Calculated properties

formula & space group & theory & lesser of the donor's d share of the valence edge and the acceptor's d share of the conduction edge [%] \\
\hline
triclinic Fe$_2$ScNbO$_6$ & No. 1 & r2SCAN+U & 55 \\
monoclinic LaMn$_2$TaO$_6$ & No. 4 & r2SCAN+U & 49 \\
tetragonal MnThV$_2$O$_8$ & No. 119 & r2SCAN+U & 41 \\
monoclinic strontium cobalt tungstate & - & r2SCAN+U & 44 \\
rhombohedral KMnVO$_4$ & No. 148 & r2SCAN+U & 51 \\
triclinic Li$_2$CoW$_2$O$_8$ & No. 2 & r2SCAN+U & 45 \\